{"formula": "bare W(110) versus amorphous Si3N4 with 4.3 NH2 and 4.3 NH per nm²", "case": "initial uptake of dicarbonyl(methylcyclopentadienyl)(nitrosyl)molybdenum after the inhibitor (dimethylamino)trimethylsilane (100 Pa; a full layer wherever it stays), precursor at 10 Pa", "xc": "transition-state theory on rev-vdW-DF2//r2SCAN+rVV10 (no better than guessing on published processes)", "remark": "this method missed its lab check on sticking probabilities; first steps on ideal surfaces, not a film's selectivity; one patch of a glass that a learned potential made; the slab has a lower form; this approach missed its lab check on selectivity; uptake on W(110) is rough", "log10 of the uptake rate on W(110) over that on Si3N4 (150 °C)": 2.9, "log10 of the uptake rate on W(110) over that on Si3N4 (250 °C)": 2.3, "log10 of the uptake rate on W(110) over that on Si3N4 (350 °C)": 1.9}